Calculated properties

Formula & Case & Theory & Remark & Result \\
\hline
an As dangling bond (backed by two Ga and one As) near the interface of Al2O3 on As-terminated GaAs(001) & 1.2 Å into the GaAs from interface 1, the upper As-terminated (001) face of GaAs against Al2O3, total charge 0, reaction: As-H → bare As + H in a nearby bond & RPBE + transition-state theory with a kT/h prefactor & one path at one site in one model; the products have a lower arrangement; not checked against measurements & log10 of the zero-point-corrected reverse rate per second (at 125 °C) 5.0; log10 of the zero-point-corrected reverse rate per second (at 400 °C) 8.5 \\
monoclinic (P21/c) Hf₀.₅Zr₀.₅O₂ with La on 6.25% of cation sites and Cl on 3.12% of anion sites & stress-free, one quasi-random Hf15Zr15La2O62Cl2 cell & HSE & not checked against measurements & mean optical permittivity 4.44 \\
α-tin monoxide & vacancy on the oxygen sublattice, net spin 1 μB at charge +1 and 0 μB at charge 0 & HISS & one charge is never the lowest (negative U); such values missed their lab check & vertical emission energy if radiative (electron capture at charge +1) 0.13 eV; vertical photoionization energy (hole release from charge +1) 0.82 eV \\
C diffusion along the coincidence interface of Mo(110) with two sheets of graphene & matched at 16:22 surface cells, rotated by 6.2°, graphene strained by -0.1% and -2.6% & RPBE+D4 & the same calculation in r2SCAN missed its lab check; an idealized interface; its electronic state is unsure; its dispersion energy is unsure; some host atoms leave their sites in the lowest form & segregation energy from its most stable site in bulk Mo (negative if bound) -1.39 eV \\